Simulation summary

- interstitially incorporated Al in amorphous Al₂SiO₅, total cell charge 0, mean over cells of the lowest-energy site: r2SCAN meta-GGA (remark: not checked against measurements; a learned potential made the glass) solution energy (against bulk Al) 1.24 eV, solution energy (against a free Al atom) -2.34 eV
- InGaZnO₄ quenched into the amorphous state at 3 K ps⁻¹, In atom (bonded to 6 O; 3.96 Å from the defect) at an O vacancy (charge +2; the missing O was bonded to 2 Ga and 2 Zn; nearest metals Ga at 2.1 Å, Zn at 2.2 Å, Zn at 2.3 Å, Ga at 2.3 Å and In at 3.4 Å): LAK on r2SCAN geometries (remark: such values missed their lab check, which had only other elements; a learned potential made the glass; the sign means little, as η is near 1) quadrupole coupling C_Q of ¹¹⁵In 160 MHz
- 4-atom W cluster on α-cristobalite SiO₂(101) with 4.9 Cl per 100 Å², most stable structure located, not reacted with the substrate: DFT (PBEsol) (remark: the same calculation in r2SCAN+rVV10 missed its lab check; may include a change of the surface itself; rests on an intact structure that is metastable against reacting with the surface) binding energy per atom against isolated adatoms (positive if bound) 4.61 eV, energy to detach one atom as an isolated adatom 7.05 eV, energy per atom relative to the bulk metal 4.34 eV, binding energy per atom against free atoms (positive if bound) 4.80 eV
- ferroelectric lithium metaniobate in R3c, Ga_Li defect, under the most favourable growth conditions for the dopant, Δμ_Ga = -0.01 eV and Δμ_Li = -2.03 eV relative to the elemental phases: r2SCAN with HSE06 band edges (remark: not checked against measurements) formation energy with Fermi level at valence band top (charge +2) -7.51 eV, formation energy with Fermi level in mid gap -2.48 eV
- addition reaction MoO₂Br₂ + HCl → MoO(OH)Br₂Cl in the gas phase: transition-state theory with Eckart tunneling on PW6B95-D3(BJ)//ωB97X-D3(BJ) (remark: not checked against measurements; part of the path wasn't followed, so the barrier may be higher; may be far slower at low pressure) log10 of the rate constant in cm³ molecule⁻¹ s⁻¹ (100 °C, high-pressure limit) -21.9, log10 of the rate constant in cm³ molecule⁻¹ s⁻¹ (200 °C, high-pressure limit) -20.2, log10 of the rate constant in cm³ molecule⁻¹ s⁻¹ (300 °C, high-pressure limit) -19.0, log10 of the rate constant in cm³ molecule⁻¹ s⁻¹ (400 °C, high-pressure limit) -18.1
- am-In₂O₃, In atom (with a share of the trapped electrons; neighbours O at 2.16, 2.17, 2.26 and 2.28 Å; nearest metal In at 2.93 Å; 3.53 Å from the defect) at interstitial H (charge -1; as a hydroxyl; nearest metals In at 2.6 Å, In at 2.7 Å, In at 3.0 Å, In at 3.2 Å and In at 3.2 Å): LAK on r2SCAN geometries (remark: such values missed their lab check, which had only other elements; a learned potential made the glass; it may ionize in a larger cell; metals trap two of the electrons, and in HSE06 such forms are almost never as stable as charge +1; includes a lasting rearrangement of the glass) quadrupole coupling C_Q of ¹¹⁵In 206 MHz, field-gradient asymmetry η 0.61
- SiClI₃ on Si-terminated Mo₃Si(110): rev-vdW-DF2 (remark: some starts fell apart, so it may be short-lived) zero-point energy change on adsorption 0 eV, net Bader charge on the adsorbate -0.58 e, work function change on adsorption (one adsorbate per 1.35 nm²) 0.27 eV, highest harmonic wavenumber of the adsorbate 471 cm-1
- gas-phase dissociation HfPh(OMe)3⁻ → Hf(OMe)3 + Ph⁻: ωB97M-V//ωB97X-D3(BJ) (remark: not checked against measurements; the ion is at best metastable) dissociation energy at 0 K 2.32 eV
- pair of neutral Cu and Cs atoms in vacuum, lowest state found, impact parameter b = 0, vs. Ecm: scalar-relativistic PBE0 (remark: not checked against measurements) distance of closest approach (at 1 eV) 2.051 Å, distance of closest approach (at 3 eV) 1.885 Å, distance of closest approach (at 10 eV) 1.635 Å, distance of closest approach (at 30 eV) 1.381 Å, distance of closest approach (at 100 eV) 1.105 Å, distance of closest approach (at 300 eV) 0.876 Å
- [Al(C₃H₂O₄)₂(H₂O)₂]⁻(aq), octahedral, singlet, ligand bound by 4 carboxyl O; ligand, in any protonation state: malonate: ωB97M-V/SMD//B3LYP-D4 with no outer waters lowest Wiberg bond order from Al to the ligand's carboxyl O 0.42, highest Wiberg bond order from Al to the ligand's carboxyl O 0.43, Wiberg bond order from Al to water 0.32
- reaction Ru(EtCp)(dmpd)* → Ru(EtCp)* + dmpd* on Ru(0001), dmpd: 2,4-dimethylpentadienyl: harmonic transition-state theory on RPBE//rev-vdW-DF2 (remark: only an estimate, as no saddle converged) log10 of the backward rate constant in s⁻¹ (300 °C, per site at unit coverages) -13.2, log10 of the reaction probability per collision from the gas (300 °C) -17.4
- bare Si(100), with buckled dimers (p(2×2)), C atom (bonded to O and 2 C, and to Si of the surface) of intact adsorbed hexafluoroacetylacetone (enol), coverage 0.85 per nm²: PBEsol ΔSCF on r2SCAN+rVV10 geometries (remark: its lab check passed, but had no case like this) core-level C 1s binding energy (from the vacuum level of the adsorbate-free surface, calibrated to one measured line) 291.44 eV
- Ca-doped rocksalt ZnO with 25% of the cation sites substituted, stress-free, Zn₃₆Ca₁₂O₄₈ SQS supercell, one configuration: r2SCAN meta-GGA (remark: not checked against measurements) lattice constant a 4.406 Å
- Ga-Zn-O in the amorphous phase (Ga:Zn at. ratio 1:2), Ga atom (bonded to 4 O; 2.36 Å from the defect) at interstitial H (charge +1; as a hydroxyl; nearest metals Ga at 2.4 Å, Zn at 2.4 Å, Zn at 2.4 Å, Zn at 2.7 Å and Zn at 2.9 Å): r2SCAN meta-GGA (remark: such values missed their lab check; a learned potential made the glass; includes a lasting rearrangement of the glass) quadrupole coupling C_Q of ⁷¹Ga 12.6 MHz, field-gradient asymmetry η 0.71
- m-hafnium(IV) oxide, Au_Hf defect, total spin moment of 1 μB in the -2 charge state and 0 μB in the -3 charge state: DD-r2SCAN (remark: it has rearranged away from the named sites; one vibration describes it poorly; such values missed their lab check) Huang Rhys factor (charge -2, from the geometry of charge -3) 100, effective phonon energy (charge -2, along the -2/-3 configuration coordinate) 20 meV, Huang Rhys factor (charge -3, from the geometry of charge -2) 83, effective phonon energy (charge -3, along the -2/-3 configuration coordinate) 17 meV, emission width at 0 K (electron capture at charge -2) 0.38 eV
- magnesium monoxide, Au_Mg defect, charge state +1, 2 unpaired electrons, free-carrier scattering neglected, defect concentration 1 × 10²⁰ cm⁻³: r2SCAN + T-matrix and Boltzmann transport (remark: this method missed its lab check on dopants that give free carriers; leaves out scattering by the defect's spin or reorientation) mean phonon-defect scattering rate from the mass change alone (2 THz) 12 ns⁻¹, mean phonon-defect scattering rate from the mass change alone (3 THz) 560 ns⁻¹, mean phonon-defect scattering rate from the mass change alone (4 THz) 170 ns⁻¹, mean phonon-defect scattering rate from the mass change alone (6 THz) 46 ns⁻¹, mean phonon-defect scattering rate from the mass change alone (8 THz) 27 ns⁻¹, mean phonon-defect scattering rate from the mass change alone (12 THz) 22 ns⁻¹
- tungsten silicide in I4/mmm, C11b structure, equibiaxial tension in the (100) plane, out-of-plane stress relaxed: r2SCAN meta-GGA (remark: past the first instability in r2SCAN) volume change (at 10% biaxial strain) 15.1 %, volume change (at 11.4% biaxial strain) 16.9 %, volume change (at 12% biaxial strain) 17.5 %, volume change (at 13% biaxial strain) 18.3 %, volume change (at 14% biaxial strain) 17.4 %
- Mg-Hf co-doped wurtzite GaN with 16.7% Mg and 16.7% Hf on the cation sites, (0001) film, biaxial strain ε = +2%, one Ga₃₂Mg₈Hf₈N₄₈ quasirandom cell, no domain walls: r2SCAN meta-GGA (remark: not checked against measurements) piezoelectric constant e33 2.19 C/m², piezoelectric constant e31 -0.33 C/m², piezoelectric constant e15 -0.13 C/m², piezoelectric constant e31,f of a clamped film -1.40 C/m²
- gas-phase ligand exchange between TiF₄ and SiH₂I₂ to form TiF₃I and SiH₂FI: PW6B95-D3(BJ)//ωB97X-D3(BJ) (remark: not checked against measurements) activation enthalpy at 298 K (from separated reactants, singlet path) 56.6 kJ/mol
- Zn at the coincidence interface of Ru(0001) with bcc Ta(110), one solute atom per 0.76 nm², matched at 6:5 surface cells, rotated by 19.5°, Ta strained by 0.2% and -1.8%: DFT (PBEsol) (remark: the same calculation in r2SCAN missed its lab check; an idealized interface, with no sites tried inside the Ta; the conductor would break within itself first) Rice-Wang change in the work of separation per solute atom (negative if embrittling) (solute on the Ta fracture surface) -0.40 eV
- formation of adsorbed 1,3-cyclohexadiene and O* from cyclo[CH(O)CHCH₂CH₂CHCH]* on Ir(111), chd: 1,3-cyclohexadiene: harmonic transition-state theory on RPBE//rev-vdW-DF2 log10 of the forward rate constant in s⁻¹ (200 °C) 2.1, log10 of the forward rate constant in s⁻¹ (300 °C) 4.1, log10 of the forward rate constant in s⁻¹ (400 °C) 5.5, log10 of the backward rate constant in s⁻¹ (300 °C, per site at unit coverages) -1.0
- ordered Hf₀.₅Zr₀.₅O₂ in Pc, Mg_Hf–Va_O center, polar orthorhombic phase, Hf and Zr in alternate (001) planes, charge -2, on the O site with 2 Hf at 2.13 to 2.25 Å and 2 Zr at 2.13 to 2.26 Å, atom: Mg with 6 O at 2.05 to 2.22 Å, part of the defect: r2SCAN ΔSCF (remark: such values missed their lab check, which had only other elements; the frozen core may make Mg's shifts 10 to 20% too large) core-level Mg 2p binding-energy shift (relative to Mg on Hf's site at charge -2) -0.30 eV, initial-state part of the Mg 2p shift (relative to Mg on Hf's site at charge -2) -0.19 eV, final-state (screening) part of the Mg 2p shift (relative to Mg on Hf's site at charge -2) -0.11 eV
- wurtzite GaN with Zn on 16.7% of the cation sites and Hf on 16.7% of the cation sites, stress-free, one quasi-random Ga32Zn8Hf8N48 cell, uniform polarization reversal through the layered hexagonal structure: DFT-LDA (remark: not checked against measurements) switching barrier 274.8 meV per formula unit, energy of the reversed state relative to the start, with the dopants left in place -4.3 meV per formula unit, spontaneous polarization (half the charge switched along c) 125.6 μC/cm²
- gas-phase dissociative ionization e⁻ + Si(NEtMe)(OMe)2 → Si(NEtMe)(OMe) + OCH3⁺ (rearranged) + 2 e⁻: PBE0-D3(BJ)//ωB97X-D3(BJ) (remark: not checked against measurements) thermochemical threshold energy at 0 K 10.07 eV
- Mo adatom on bare InP(110): HSE06+D3(BJ)//r2SCAN+rVV10 (remark: the same calculation in r2SCAN+rVV10 missed its lab check on metal adatoms; the adatom is metastable, as it's lower once it enters or rearranges the surface; it lies within the top layers, so is no ordinary adatom; D3's coefficients switch near this geometry; functionals disagree on its spin) adsorption energy from the free atom (negative if bound) -2.833 eV
- wurtzite AlN co-doped with Si on 4.17% of cation sites and C on 4.17% of anion sites, stress-free, Al₄₆Si₂C₂N₄₆ SQS supercell, one configuration: DFT (PBEsol) longitudinal sound speed along c at open circuit 10.85 km/s
- cyclo[CH2CH2CH2CHCH] adsorbed on Al/Ir-terminated IrAl(110): r2SCAN+rVV10//rev-vdW-DF2 (remark: the same calculation in rev-vdW-DF2 missed its lab check) adsorption energy (negative if bound) -1.65 eV, formation energy (against CH4(g) and H2(g)) 3.77 eV
- the gas-phase dissociative ionization e⁻ + Ru(CO)3(NH3) → Ru(CO)3 + NH3⁺ + 2 e⁻: ωB97M-V//ωB97X-D3(BJ) (remark: not checked against measurements) thermochemical threshold energy at 0 K 11.50 eV
- polar orthorhombic (Pca21) ZrO2 with Ba on 3.12% of the cation sites and compensating vacancies on 1.56% of the O sites, (111) film at 0% biaxial strain, one quasi-random Zr31BaO63 cell, single domain, axis 1 the long one and 3 along the polarization as counted from fluorite: r2SCAN+rVV10 clamped-ion piezoelectric constant e33 0.61 C/m², internal-strain part of the piezoelectric constant e33 -2.26 C/m², clamped-ion elastic constant C33 408 GPa
- amorphous In-Ga-Zn oxide (In:Ga:Zn = 3:2:1), Ga atom (neighbours O at 1.85, 1.85 and 1.89 Å; H at 1.60 Å; nearest metal Ga at 3.03 Å; 1.6 Å from the defect) at an O vacancy holding one H (charge +1; as H on metal; the missing O was bonded to 2 In, 1 Ga and 1 Zn; nearest metals Ga at 1.9 Å, Zn at 2.5 Å, In at 2.7 Å, In at 3.1 Å and In at 3.6 Å): HSE06 ΔSCF on r2SCAN geometries (remark: not checked against measurements; a learned potential made the glass; without the cell's charged background, about 0.2 eV higher per unit of positive charge) core-level Ga 2p binding-energy shift (relative to its element's mean in the defect-free film) -0.13 eV
- isolated Rh adatom on a monolayer of Ru grown pseudomorphically on Rh(111): DFT (PBEsol) (remark: the added element's arrangement is assumed) distance to the nearest Ru atom (at its lowest site) 2.41 Å, height above the clean surface's outermost atom (at its lowest site) 1.75 Å, Bader charge (at its lowest site) -0.13 e, magnitude of its Hirshfeld spin moment (at its lowest site) 0.00 μB, energy in the hcp hollow less that in the fcc hollow -0.239 eV
- (110) surface of ZnF₂, reaction Zn* + 2 F* + 2 Hhfac(g) → Zn vacancy + Zn(hfac)2(g) + 2 HF(g) at a top Zn atom (originally bonded to 5 F), surface area of 1.65 nm² per cell: HSE06-D3(BJ)//r2SCAN+rVV10 (remark: r2SCAN+rVV10 missed its lab check on which materials etch; a structure isn't fully relaxed) overall reaction energy per atom removed 2.28 eV